Simulation summary

formula	space group	case	functional	remark	result
disilicon dinitride oxide	Cmc21, #36	sinoite-type, axes ordered c < b < a, [100] uniaxial tension, transverse and shear stresses relaxed	HSE06 on r²SCAN geometries	past the first instability in r2SCAN; on a coarse k-mesh that may miss the band edges	bandgap at the r2SCAN peak stress 1.76 eV
a 4-atom Co cluster on hydroxylated monoclinic HfO2(-111), with 2.3 terminal OH and 2.3 bridging OH per nm²	-	lowest form found, unreacted with the surface	PBEsol	the same calculation in r2SCAN+rVV10 missed its lab check; rests on an intact structure that is metastable against reacting with the surface	detachment energy of one atom to an isolated adatom 1.21 eV
HfSiO4	I41/amd	Ni on Hf's site, net spin 3 μB at charge +1 and 2 μB at charge 0	DD-r²SCAN	-	(1+/0) thermodynamic transition level above the valence band edge 1.39 eV; (1+/0) thermodynamic transition level below the conduction band edge 7.19 eV
*CH3CH(CH3)OH → *CH3CH(CH3)O + *H on Mo(110) predosed with oxygen to 10.7 atoms nm⁻²	-	slab cell with a surface area of 1.12 nm²	RPBE//rev-vdW-DF2	the layer has a lower arrangement that the search missed; any barrier to entering the layer is left out	Ea,app (from the gas-phase reactant) 0.53 eV
TaAs	I41md	free-standing 1.17 nm thick (001) film, 8 atomic layers, unlike faces with the top one Ta-terminated, with 8.4 O atoms/nm² adsorbed in an ordered layer on the top face, 300 K, current along the less conductive in-plane <100> axis	PBEsol on rescaled r²SCAN geometries	not checked against measurements	width-normalised Sharvin conductance GSh/W 4.74 G₀/nm; ballistic conductance per unit cross-sectional area 0.315 ×10¹⁵ S/m²; Sharvin conductance per unit area relative to the bulk value 7.78; bulk-normalized conductivity (CRTA, same τ as bulk) 7.16
amorphous indium gallium zinc oxide with an atomic ratio of In:Ga:Zn = 1:3:6	-	Ga atom (bonded to 4 O; 3.93 Å from the defect) at an O vacancy holding one H (charge +1; as H on metal; the missing O was bonded to 1 Ga and 3 Zn; nearest metals Zn at 1.6 Å, Ga at 2.3 Å, Zn at 2.5 Å, Ga at 3.0 Å and Zn at 3.2 Å)	LAK on r²SCAN geometries	such values missed their lab check; a learned potential made the glass	⁷¹Ga QCC (C_Q) 18.2 MHz
amorphous indium gallium zinc oxide with an atomic ratio of In:Ga:Zn = 3:2:1	-	O atom (bonded to 2 In and 1 Ga; 3.17 Å from the defect) at an O vacancy (charge +2; the missing O was bonded to 3 In and 1 Ga; nearest metals In at 2.3 Å, In at 2.4 Å, Ga at 2.4 Å, In at 2.5 Å and Ga at 3.7 Å)	LAK on r²SCAN geometries	such values missed their lab check; a learned potential made the glass	¹⁷O quadrupole coupling constant (C_Q) 4.84 MHz
titanium disilicide	Fddd, #70	diffusion of interstitial I, resting state: I_Si + kicked-out Si	r2SCAN	not checked against measurements; the small cell strains the interstitial, raising its energy; the small cell strains the saddle, raising its energy; one hop wasn't confirmed by a DFT saddle, so a barrier may be higher	3D migration energy barrier Em without zero-point correction 3.13 eV; ZPE-corrected migration barrier for 3D diffusion 3.12 eV
ordered Hf0.5Zr0.5O2	Pc, #7	Ta substituting for Hf paired with Ga substituting for Hf, ordered alloy, ground-state structure in each charge state	HSE06	the supercell may bias an open shell's anisotropy; a charge isn't stable at this strain; not checked against measurements	defect level E(0/-1) − Ev, (001) biaxial strain of +2% 4.904 eV
near-interface V_N, Si3N4 on the polar faces of Al0.25Ga0.75N	-	5.9 Å into Al0.25Ga0.75N from interface 2, N-face Al0.25Ga0.75N (000-1) / Si3N4, mixed 2 Al, 2 Ga coordination	HSE06	one site in one model	net spin moment of the cell at charge 0 1 μB; shortest interatomic distance across the vacant site, Al-Ga, for charge state q = 0 2.93 Å; largest atomic Hirshfeld spin population, on Ga, charge state 0 0.21 μB
amorphous indium gallium zinc oxide with an atomic ratio of In:Ga:Zn = 2:1:3	-	O atom (of a hydroxyl; neighbours Zn at 1.94 Å (which has 4 O), Zn at 2.08 Å (4 O); H at 0.971 Å; 0.97 Å from the defect) at an O vacancy holding two H (charge +2; as one H on metal and a hydroxyl; the missing O was bonded to 4 In; nearest metals In at 2.2 Å, In at 2.2 Å, In at 2.5 Å, Zn at 3.0 Å and In at 3.1 Å)	r²SCAN ΔSCF	a learned potential made the glass; includes a lasting rearrangement of the glass; without the cell's charged background, about 0.2 eV higher per unit of positive charge	O 1s XPS binding energy shift vs. the mean over O atoms in the defect-free film 1.19 eV
NH2NH adsorbed on a (111) iridium surface already carrying 3.1 acetylacetonate groups per square nanometer	-	1.61 nm² cell, acac: acetylacetonate	rev-vdW-DF2	the layer rearranges into a higher form than its reference, and a lower one may exist; the layer has a lower arrangement that the search missed; the search may have missed a lower arrangement of the layer	nearest-neighbour N_ads–Ir_surf distance 2.10 Å; r_max(N–H), adsorbate-internal bonds 1.04 Å; intramolecular N–N bond length of the adsorbed species 1.45 Å
non-crystalline Ga-Zn oxide of metal composition Ga:Zn = 5:1	-	O atom (neighbours Ga at 1.88 Å (which has 5 O), Ga at 2.01 Å (5 O), Zn at 2.02 Å (4 O), Zn at 2.30 Å (4 O)), undefected host, quenched structure no. 5, broadening width 1 eV, energies corrected to reproduce the experimental peak in ZnO	r²SCAN with half a core hole	not checked against measurements; a learned potential made the glass	absolute height of the 1st of 3 peaks in the oxygen K-edge absorption spectrum 0.91 Mb; O K-edge XAS peak cross-section (peak 2 of 3) 1.20 Mb; O K-edge XAS peak height (absolute cross section, 3rd of 3 peaks) 0.92 Mb
praseodymium-doped tetragonal Hf0.5Zr0.5O2 (space group P42/nmc) with Pr on 12.5% of its cation sites and compensating vacancies on 3.12% of its O sites	-	σ = 0, single SQS configuration, Hf14Zr14Pr4O62	r2SCAN	not checked against measurements; the tetragonal cell is distorted, and is tetragonal only on average; the atoms moved further after the cell was relaxed, which leaves some stress; 4f levels left out	theoretical Eg (counting any defect levels) 4.48 eV
amorphous indium gallium zinc oxide with an atomic ratio of In:Ga:Zn = 3:1:2	-	O atom (neighbours Ga at 1.85 Å (which has 4 O), Zn at 1.95 Å (5 O), Zn at 2.08 Å (5 O), Zn at 2.43 Å (4 O); 2.82 Å from the defect) at an O vacancy holding two H (charge 0; as two H on metals; the missing O was bonded to 2 In, 1 Ga and 1 Zn; nearest metals In at 2.0 Å, In at 2.2 Å, Ga at 2.3 Å, Zn at 2.8 Å and Ga at 3.3 Å)	r2SCAN	not checked against measurements; a learned potential made the glass; includes a lasting rearrangement of the glass; with the core hole its sign may differ	ΔEB(O 1s, initial state) with respect to the pristine-film O average 0.17 eV; ΔEB(O 1s, initial state) with respect to the same site in the defect-free cell 0.46 eV
monoclinic zirconia	-	Sr substituting for Zr paired with C substituting for O, charge state +2, at the O site coordinated by 3 Zr at 2.05–2.16 Å	r2SCAN	such values missed their lab check	initial-state O 1s core-level binding energy shift relative to the pristine crystal for an atom 3.1 Å from the defect center -0.21 eV; initial-state O 1s core-level binding energy shift relative to the pristine crystal for an atom 3.2 Å from the defect center 2.74 eV; initial-state O 1s core-level binding-energy shift relative to the perfect crystal (single atom 3.4 Å from the defect center, lower value of the 2 inequivalent sites at that distance) 0.27 eV; initial-state O 1s core-level binding energy shift relative to the pristine crystal for an atom 3.4 Å from the defect center (higher value of 2 inequivalent site types at that distance) 0.56 eV; initial-state O 1s core-level binding energy shift relative to the pristine crystal for an atom 4.3 Å from the defect center 0.69 eV; initial-state O 1s core-level binding energy shift relative to the pristine crystal for an atom 4.4 Å from the defect center 0.55 eV
amorphous GeS2	-	reaction Ge-S + H2 → Ge-H + H-S of one molecule with one Ge-S bond, mean over 3 typical bonds	PBE0-D3(BJ) on r²SCAN+rVV10 geometries	barely checked against measurements; a learned potential made the glass; probably about 0.2 eV too low, to judge by coupled cluster on molecules	transition-state energy relative to the gas-phase molecule and pristine glass 2.06 eV; barrier height from the molecule's lowest-energy configuration adjacent to the bond 2.06 eV
titanium monosilicide	Pnma, #62	Ga at an interstitial site	RPBE on r²SCAN geometries	not checked against measurements; it pushes an atom of Si off its site	heat of solution of Ga from bulk gallium 3.96 eV
rhodium aluminide	Pm-3m, #221	vacancy-assisted W migration, replacing aluminum, with an aluminum-site vacancy as its partner	r2SCAN	-	Q_Bader(W), lowest-energy state 1.01 e; m_W, lowest-energy state 0 μB; defect relaxation volume in the ground state -0.4 Å^3; shortest W-Rh distance in the lowest-energy state 2.54 Å; shortest W-Al distance in the lowest-energy state 3.00 Å
interstitial H in amorphous In-Mg-Zn oxide (In:Mg:Zn = 3:1:2)	-	mean over sites	r²SCAN + transition-state theory	a learned potential made the glass; not checked against measurements; in r2SCAN it would probably ionise first at some sites	common logarithm of the jump frequency in s⁻¹ for the lowest-barrier H migration step among metal cations, charge state -1, at 100 °C 3.9; common logarithm of the jump frequency in s⁻¹ for the lowest-barrier H migration step among metal cations, charge state -1, at 250 °C 6.6; common logarithm of the jump frequency in s⁻¹ for the lowest-barrier H migration step among metal cations, charge state -1, at 400 °C 8.2
an extra Ar atom in amorphous Ti35Al15N50	-	mean over cells, without zero-point energy	PBEsol on rescaled r²SCAN geometries	not checked against measurements; a site's energy may be too low, if the glass itself settled; a cell of the glass isn't fully settled; the settled glass's own saddles weren't calculated, which makes the barrier unsure; a most stable site has a host atom moved to another place, and a lower one may have been missed; an unconverged hop may be higher; the glass itself settled at a site, which makes this unsure; for H in metallic glasses such barriers are mostly above the measured ones; a learned potential made the glass	diffusion activation energy 4.87 eV
Ta atom inserted into amorphous Ru50Ti50	-	relaxed from the largest voids, site-averaged	RPBE on r²SCAN geometries	not checked against measurements; a learned potential made the glass	incorporation energy with respect to bulk Ta 0.59 eV; E_sol(TS) of the lowest-barrier hop, ref. bulk Ta 1.61 eV
Si22C22O33H66 supercell representing low-k OSG (SiCOH) with one terminal methyl per Si	-	reaction Si-CH3 + HBr → Si-Br + CH4 of one molecule with one Si-CH3 bond, site-averaged over 3 representative bonds	rev-vdW-DF2 on r²SCAN+rVV10 geometries	the same calculation in r2SCAN+rVV10 missed its lab check on reaction energies; the glass is a bond-switching model	energy of reaction (referenced to the free gas and pristine glass, with the byproduct desorbed to the gas phase, negative when favorable) -0.96 eV
interstitial C at the asymmetric 35.4° grain boundary (1 -4 1)/(-11 -4 5) (Σ27) in bcc W	-	site ranked 55 of 77 from the most stable by a learned potential, 0.78 solute atoms per nm²	LAK + Landauer transport	the same calculation in r2SCAN missed its lab check on pure metals' clean boundaries; may depend on the cell's size	impurity-induced excess boundary resistance (resistance × area) 0.031 fΩ m²; resistance-area product 1.69 fΩ m²; average reflection probability R for electrons incident from the (1 -4 1) grain 56.7 %; average reflection probability R for electrons incident from the (-11 -4 5) grain 55.0 %; conductance per area from the Landauer formula 0.3310 ×10¹⁵ S/m²
La2O3(0001) (hexagonal phase, clean surface)	-	Si atom (in H2ISi; bonded to 2 H and I, and to O of the surface) of reacted SiH2I2 (split into H2ISi (on La and O) and I (on La)), adsorption density 0.83 nm⁻²	r²SCAN ΔSCF on r²SCAN+rVV10 geometries	its lab check passed, but had no case like this; other products may be lower; a little less sure, as it converged slowly	BE(Si 2p3/2) relative to E_vac of the surface prior to adsorption (single-line experimental calibration) 106.34 eV
bare wurtzite ZnO(10-10)	-	ordered monolayer of the amine C10H6F17N (R-NH2 → RNH2*, R = 1H,1H,2H,2H-perfluorodecyl), 2.98 molecules per nm², 1 per cell	rev-vdW-DF2	-	number of gauche defects in the tails 0 per cell; mean number of adsorbate–substrate bonds 1 per molecule; bond length between the molecule's anchoring N atom and the substrate Zn 2.07 Å
AlCp adsorbed on Al-terminated D023-ZrAl3(110)	-	-	rev-vdW-DF2	this method missed its lab check	formation energy (against AlCp(g)) -1.79 eV; formation energy w.r.t. Al(s) + CH4(g) + H2(g) 4.93 eV
amorphous Ga2O3 (a-Ga2O3)	-	Ga atom (bonded to 5 O at 1.88 to 1.97 Å), pristine structure from quench run 7	r²SCAN with semicore states	such values missed their lab check; a learned potential made the glass	⁷¹Ga QCC (C_Q) 14.5 MHz
bare GaN(10-10)	-	band of the antisymmetric Ga-N stretch of N bonded to three Ga and Hf (mixed with the symmetric Hf-N stretch of N bonded to three Ga and Hf; the highest in wavenumber of 3 such; one mode per cell) at the reacting site after the step Hf(NMe2)4 → Hf(NMe2)3* + NMe2*, 1.0 nm² cell	PBEsol	the product may have lower forms	ν̃_harm 722 1/cm
AlN(10-10) (clean surface)	-	surface N atom (bonded to 2 Al, and to Mo of the adsorbate; 0.2 Å above the adsorbate-free surface's top heavy atom) beside reacted MoF6 (split into F4Mo (on Al and N) and 2 × F (on Al)), adsorption density 1.08 nm⁻²	PBEsol ΔSCF on r²SCAN+rVV10 geometries	its lab check passed, but had no case like this; other products may be lower; less sure, as electrons probably drifted into a level that the hole pulls down	BE(N 1s) relative to E_vac of the surface prior to adsorption (single-line experimental calibration) 403.02 eV; N 1s CLS relative to the substrate component 1.66 eV
non-crystalline Ga-Zn oxide of metal composition Ga:Zn = 1:5	-	O atom (bonded to 4 Zn; 2.86 Å from the defect) at interstitial H (charge -1; as H on metal; nearest metals Zn at 1.7 Å, Zn at 1.8 Å, Zn at 2.8 Å, Zn at 3.3 Å and Zn at 3.4 Å)	HSE06 on r²SCAN geometries	such values missed their lab check; a learned potential made the glass; usually not the lowest form at this charge	¹⁷O quadrupole coupling constant (C_Q) 2.38 MHz
As vacancy near the interface of Al2O3 on cation-terminated In0.5Ga0.5As(001)	-	IF 1, upper cation-terminated (001) In0.5Ga0.5As face against Al2O3, depth 4.9 Å in In0.5Ga0.5As, NN: 2 Ga, 2 In	TASK	one site in one model; one charge is only metastable; the defect moves or rebonds away from this site; the same calculation in HSE06 missed its lab check	energy of the -1/-3 transition level relative to the valence-band edge of In0.5Ga0.5As 1.00 eV